DFT results

Q: What does HSE06 give for ScOsO4 in No. 13?
A: The calculated direct band gap is 2.45 eV.

Task: estimate the r2SCAN+U result for CaW2O6 in Pmn21.
Answer: incompressibility 163 GPa

Q: What does r2SCAN give for Mn2CoBe in No. 136?
A: The net magnetic moment μ is 0.0 μB per atom.

Q: What does r2SCAN give for B2 ScPt in No. 221?
A: The calculated density is 11.25 g/cc, the formation energy ΔEcp relative to the most competing phases is 15 meV/atom, the cohesion energy is 6.15 eV/atom and the density of states at the Fermi level is 0.54 per eV per atom.

Q: What does r2SCAN give for NdCr2Fe2Al8 in No. 69 (remark: 4f moments left out)?
A: The net magnetic moment μ is 0.3 μB per atom.

Task: estimate the r2SCAN result for YMn3C in No. 221.
Answer: net magnetic moment μ 0.0 μB per atom

Task: estimate the r2SCAN result for Cu2RuWO6 in No. 148.
Answer: maximum local moment m_max 0.89 μ_B, magnetization 0.22 T, spin polarization ratio at the Fermi energy (absolute value) 100 % and E(lowest non-FM order) − E(FM) 65 meV per magnetic atom

Q: What does r2SCAN give for BaNi2Al in No. 12?
A: The cell volume per atom is 25 Å³/atom.

Task: estimate the r2SCAN+rVV10 result for Ga2O2(SeO3) in No. 1.
Answer: calculated electronic band gap 4.1 eV

Q: What does r2SCAN give for BaCaPtAs2 in P63mc?
A: The net magnetic moment μ is 0.0 μB per atom.

Task: estimate the r2SCAN result for Pd2InF7 in No. 2 (remark: the magnetic order is undecided).
Answer: maximum local moment m_max 1.39 μ_B, magnetization 0.04 T and E(lowest non-FM order) − E(FM) -95 meV per magnetic atom

Task: estimate the r2SCAN result for Co6AlSi in No. 123.
Answer: formation energy per atom -0.2 eV/atom

Q: What does r2SCAN+rVV10 give for Ge2S3F2 in No. 20?
A: The formation energy per atom is -1.2 eV/atom.

Q: What does r2SCAN+rVV10 give for RhZn3Sb3 in No. 6?
A: The net magnetic moment μ is 0.0 μB per atom.

Task: estimate the r2SCAN result for Ba2V5Sb5 in No. 87 (remark: the magnetic order is undecided).
Answer: net magnetic moment μ 0.0 μB per atom

Task: estimate the PBEsol result for NaMgTiTaO6 in R3.
Answer: formation energy per atom -2.8 eV/atom